Calculated properties

| compound | symmetry | case | method | result |
|---|---|---|---|---|
| Cu₃Si₂ | R3̄m, #166 | - | DFT-r2SCAN | formation energy from the elements 0.12 eV/atom |
| KHTe2O6F2 | P1 | (010) surface | r2SCAN+rVV10 | surface energy 0.30 J/m² |
| ZnSCl₂ | R3, #146 | - | DFT-r2SCAN | formation energy from the elements -0.99 eV/atom |
| La₄PdCu₂Si₃HCl | R3m, #160 | - | PBEsol, for its lowest face | E_surf 0.35 J/m²; work function Φ 3.36 eV |